Simulation summary

the gas-phase oxidative addition Ir(hfac)(CO)2 + H2O → IrH(hfac)(OH)(CO)2, hfac: hexafluoroacetylacetonate; ωB97X-D3(BJ); activation entropy at 298 K and 1 bar (from separated reactants, singlet path): -140.2 J/(mol K); zero-point contribution to the activation enthalpy (from separated reactants, singlet path): -2.7 kJ/mol
β-Si3N4 in #176, Al–Ti complex (Al_Si–Ti_Si), charge 0, spin 1/2, about C1 symmetry, nucleus: Al with 4 N at 1.81 to 1.90 Å, part of the defect, 1.9 Å from the atom with the most spin; r2SCAN on HSE06 geometries (remark: the isotropic part lacks core polarization); isotropic ²⁷Al hyperfine coupling a: -18.1 MHz; axial ²⁷Al hyperfine coupling b (A∥ = a + 2b): 0.34 MHz